DFT results

HCOOH* dissociation to COOH* and H* on the Ru(0001) surface with 1.9 preadsorbed EtCp ligands per nm² (supercell area of 1.59 nm²) was studied in harmonic transition-state theory on RPBE//rev-vdW-DF2 (remark: any barrier to entering the layer is left out), where its log10 of the reactive sticking coefficient at 300 °C, neglecting site blocking by the layer equals -11.8.
Within harmonic transition-state theory on optB88-vdW//rev-vdW-DF2, the reaction Mo(CH2CHCH2)Cp(CO)2* → Mo(cyclo[CCHCHCHCH])(CH2CHCH2)(CO)2* + H* on Mo(110) precovered with 4.6 H per nm² (supercell area of 1.75 nm²) (remark: the same calculation in rev-vdW-DF2 missed its lab check on clean surfaces' barriers; the barrier may be far too high, as the path may not begin at the reactant's lowest pose; may be too fast, as any rise to the separated fragments isn't counted) is found to have a log10 of the reactive sticking coefficient at 300 °C, neglecting site blocking by the layer of 0.0.
CH₃CH₂OH* → CH₂CH₂OH* + H* on Rh(111) precovered with 6.0 Cl/nm² (supercell area of 1.01 nm²) was studied in harmonic transition-state theory on optB88-vdW//rev-vdW-DF2 (remark: the same calculation in rev-vdW-DF2 missed its lab check on clean surfaces' barriers; any barrier to entering the layer is left out), where its log10 of the reactive sticking coefficient at 300 °C, neglecting site blocking by the layer equals -4.2.
the reaction HCHO* → HCO* + H* on Ir(111) precovered with 3.9 CH per nm² (1.03 nm² cell) was studied in harmonic transition-state theory on optB88-vdW//rev-vdW-DF2 (remark: the same calculation in rev-vdW-DF2 missed its lab check on clean surfaces' barriers; any barrier to entering the layer is left out; the saddle is mainly another motion than the bond's breaking), where its log10 of the reactive sticking coefficient at 300 °C, neglecting site blocking by the layer equals -0.1.